Task: estimate the r2SCAN result for Ta4Mo3 in P6/mmm.
Answer: mean distance to the nearest neighbour 2.690 Å, lattice constant a 5.140 Å, lattice constant c 5.331 Å and mean distance from the Mo site to its 4 nearest neighbours 2.570 Å

Task: estimate the r2SCAN result for In3Al2As3Bi2 in R3m (using the In3Al2As3Sb2 cell parameters).
Answer: mean distance to the nearest neighbour 2.595 Å and mean distance from the Bi site to its 4 nearest neighbours 2.748 Å

Q: What does r2SCAN give for In5Ga2As3Bi4 in R3m (using the In5Ga2As3Sb4 cell parameters)?
A: The mean distance to the nearest neighbour is 2.654 Å and the mean distance from the Bi site to its 4 nearest neighbours is 2.783 Å.

Q: What does r2SCAN give for NiPt2Au9 in C2/m ((001)-plane biaxial strain: +3%, cell clamped out of plane)?
A: The mean distance to the nearest neighbour is 2.833 Å, the shortest distance from Ni to its first shell of neighbours is 2.783 Å and the longest distance from Ni to its first shell of neighbours is 2.952 Å.

Task: estimate the r2SCAN result for CsK4Cl5 in Immm (on the lattice of CsRb4Cl5).
Answer: mean distance to the nearest neighbour 3.261 Å and mean distance from the K site to its 6 nearest neighbours 3.319 Å

Q: What does r2SCAN give for AgCuCdGeS4 in I-4 (on the lattice of AgCuCdSiS4)?
A: The mean distance to the nearest neighbour is 2.305 Å and the mean distance from the Ge site to its 4 nearest neighbours is 2.228 Å.

Task: estimate the PBEsol result for Sn5S2Se2Te in R3m (on the lattice of Pb5S2Se2Te).
Answer: mean distance to the nearest neighbour 2.919 Å and mean distance from the Sn site to its 6 nearest neighbours 3.051 Å

Q: What does r2SCAN give for Zn3Ga2Se6 in R3 (+2% uniaxial deformation along [0001], cell otherwise fixed)?
A: The mean distance to the nearest neighbour is 2.417 Å, the shortest distance from Se to its first shell of neighbours is 2.377 Å and the longest distance from Se to its first shell of neighbours is 2.528 Å.